Simulation summary

r2SCAN meta-GGA predicts that MgNi4Al3 in P4/mmm has an interband part of Im ε(ω) at a photon energy of 0.5 eV of 75, an interband part of Im ε(ω) at a photon energy of 0.75 eV of 25, an interband part of Im ε(ω) at a photon energy of 1 eV of 11, an interband part of Im ε(ω) at a photon energy of 1.25 eV of 9.2, an interband part of Im ε(ω) at a photon energy of 1.5 eV of 7.6 and an interband part of Im ε(ω) at a photon energy of 2 eV of 8.2.
r2SCAN meta-GGA predicts that Sc4InSiC2 in P-6m2 has an interband part of Im ε(ω) at a photon energy of 0.5 eV of 9.5, an interband part of Im ε(ω) at a photon energy of 0.75 eV of 9.9, an interband part of Im ε(ω) at a photon energy of 1 eV of 16, an interband part of Im ε(ω) at a photon energy of 1.25 eV of 18, an interband part of Im ε(ω) at a photon energy of 1.5 eV of 24 and an interband part of Im ε(ω) at a photon energy of 2 eV of 13.
r2SCAN meta-GGA gives Y8NSe4S3 in R-3m an interband part of Im ε(ω) at a photon energy of 0.5 eV of 62, an interband part of Im ε(ω) at a photon energy of 0.75 eV of 32, an interband part of Im ε(ω) at a photon energy of 1 eV of 22, an interband part of Im ε(ω) at a photon energy of 1.25 eV of 21, an interband part of Im ε(ω) at a photon energy of 1.5 eV of 15 and an interband part of Im ε(ω) at a photon energy of 2 eV of 6.9.
r2SCAN meta-GGA predicts that Rh2Ir7Pt in P-1 has an interband part of Im ε(ω) at a photon energy of 0.5 eV of 183, an interband part of Im ε(ω) at a photon energy of 0.75 eV of 88, an interband part of Im ε(ω) at a photon energy of 1 eV of 56, an interband part of Im ε(ω) at a photon energy of 1.25 eV of 45, an interband part of Im ε(ω) at a photon energy of 1.5 eV of 40 and an interband part of Im ε(ω) at a photon energy of 2 eV of 34.
r2SCAN meta-GGA predicts that PdCu5Au4 in P4/mmm has an interband part of Im ε(ω) at a photon energy of 3 eV of 7.4 and an interband part of Im ε(ω) at a photon energy of 5 eV of 4.8.
r2SCAN meta-GGA gives CaRh2Bi2 in P21/m an interband part of Im ε(ω) at a photon energy of 0.5 eV of 69, an interband part of Im ε(ω) at a photon energy of 0.75 eV of 51, an interband part of Im ε(ω) at a photon energy of 1 eV of 34, an interband part of Im ε(ω) at a photon energy of 1.25 eV of 24, an interband part of Im ε(ω) at a photon energy of 1.5 eV of 18 and an interband part of Im ε(ω) at a photon energy of 2 eV of 13.
r2SCAN meta-GGA gives Ti2NiPd6 in Fmmm an interband part of Im ε(ω) at a photon energy of 3 eV of 22 and an interband part of Im ε(ω) at a photon energy of 5 eV of 7.4.
r2SCAN meta-GGA gives HoPd2Ge2 in I4/mmm an interband part of Im ε(ω) at a photon energy of 3 eV of 9.1 and an interband part of Im ε(ω) at a photon energy of 5 eV of 8.1.